Calculated properties

Within HSEsol, V substituting for Sn in BaB2SnO6 in R-3 (1 in 4) is found to have a theoretical ε(lowest unoccupied) − ε(highest occupied) of 2.973 eV, a net spin magnetic moment per cell of 1 Bohr magnetons and a highest spin moment of any atom of 0.986 Bohr magnetons.
A neutral Sb vacancy (site 1 of 7) in InGa6Sb7 in P1 (28-atom cell) was studied in hybrid DFT (HSE06), where its theoretical ε(lowest unoccupied) − ε(highest occupied) equals 0.000 eV.
AlGa6Sb7 in P1 was studied in PBEsol+D3, where its theoretical ε(lowest unoccupied) − ε(highest occupied) equals 0.143 eV.
Silver replacing zinc in ordered Hg0.5Zn0.5Se in P-4m2 (substituted fraction x = 1/8) was studied in DFT (LDA), where its theoretical ε(lowest unoccupied) − ε(highest occupied) equals 0.000 eV.
Within DFT-PBEsol, Se substituting for Ga in zinc-blende GaP in F-43m (12.5% Se) is found to have a theoretical ε(lowest unoccupied) − ε(highest occupied) of 0.000 eV.
Within rVV10, zinc replacing indium (site 1 of 4) in Ga4In4Se7Te in Pm (substituted fraction x = 1/8) is found to have a theoretical ε(lowest unoccupied) − ε(highest occupied) of 0.000 eV.
A neutral native magnesium interstitial in Fr2MgS2 in Ibam (30-atom host supercell) was studied in r2SCAN0, where its theoretical ε(lowest unoccupied) − ε(highest occupied) equals 2.295 eV.
V substituting for S in tavorite LiFeSO4F in P-1 (1 in 4) was studied in hybrid DFT (HSE06), where its theoretical ε(lowest unoccupied) − ε(highest occupied) equals 0.172 eV, its net spin magnetic moment per cell equals 1 Bohr magnetons and its highest spin moment of any atom equals 3.975 Bohr magnetons.
Within hybrid DFT (HSE06), La5S8Y3 in R-3m is found to have a theoretical ε(lowest unoccupied) − ε(highest occupied) of 0.000 eV.
Rhodium replacing magnesium in akimotoite (MgO3Si) (substituted fraction x = 1/14) was studied in hybrid DFT (HSE06), where its theoretical ε(lowest unoccupied) − ε(highest occupied) equals 2.212 eV and its net spin magnetic moment per cell equals 1 Bohr magnetons.
Within HSE06+D3(BJ), RuSe2 in C2/m is found to have a theoretical ε(lowest unoccupied) − ε(highest occupied) of 0.139 eV and a theoretical largest gap near EF of 0.545 eV. Experimentally, RuSe2 (Pa-3) has an optical gap of 1.0 eV (298 K).
Within DFT-PBEsol, AsGa3N2 in P6_3mc is found to have a theoretical ε(lowest unoccupied) − ε(highest occupied) of 0.000 eV.
Within evGW@r2SCAN, a neutral oxygen vacancy defect (site 2 of 3) in O6Ti2Zr in C2 (36-atom host supercell) is found to have a theoretical ε(lowest unoccupied) − ε(highest occupied) of 4.476 eV.
Within DFT (LDA), sulfur replacing phosphorus (next to 4 In) in As2GaIn5P4 in P-4m2 (substituted fraction x = 1/8) is found to have a theoretical ε(lowest unoccupied) − ε(highest occupied) of 0.000 eV.
Within DFT (LDA), selenium replacing bismuth (site 3 of 4) in BiBr in P-1 (substituted fraction x = 1/16) is found to have a theoretical ε(lowest unoccupied) − ε(highest occupied) of 0.000 eV.
Iridium replacing tin in Sb2SnTe4 in R-3m (substituted fraction x = 1/4) was studied in TM, where its theoretical ε(lowest unoccupied) − ε(highest occupied) equals 0.000 eV.
Cadmium replacing aluminum in ordered In0.5Al0.5Sb in R3m (25% cadmium-substituted, -1% equibiaxial strain in (0001) ∥ cubic {111}) was studied in WC, where its theoretical ε(lowest unoccupied) − ε(highest occupied) equals 0.000 eV.
Within DD-r2SCANH, a neutral cadmium vacancy defect (site 4 of 4) in Cd4HgS6Zn in P3m1 (36-atom host supercell) is found to have a theoretical ε(lowest unoccupied) − ε(highest occupied) of 0.000 eV.
Within rVV10, gold replacing germanium in As2GeTe4 in R-3m (substituted fraction x = 1/4) is found to have a theoretical ε(lowest unoccupied) − ε(highest occupied) of 0.000 eV.
Bismuth replacing antimony in As2GaIn3Sb2 in Pmm2 (substituted fraction x = 1/8) was studied in optB88-vdW, where its theoretical ε(lowest unoccupied) − ε(highest occupied) equals 0.000 eV.
BrF3PdRb2 in Amm2 was studied in MS1, where its theoretical ε(lowest unoccupied) − ε(highest occupied) equals 1.958 eV.
Carbon replacing nitrogen (site 1 of 4) in AlN7Sc6 in R-3m (with 14.3% carbon) was studied in hybrid DFT (HSE06), where its theoretical ε(lowest unoccupied) − ε(highest occupied) equals 0.000 eV.
Within r2SCAN+rVV10, a neutral silicon vacancy defect (site 1 of 2) in ordered Ge0.6Si0.4 in I-4m2 (30-atom host supercell) is found to have a theoretical ε(lowest unoccupied) − ε(highest occupied) of 0.000 eV.
Within DFT-PBEsol, Bi2MnSr in C2 is found to have a theoretical ε(lowest unoccupied) − ε(highest occupied) of 0.000 eV.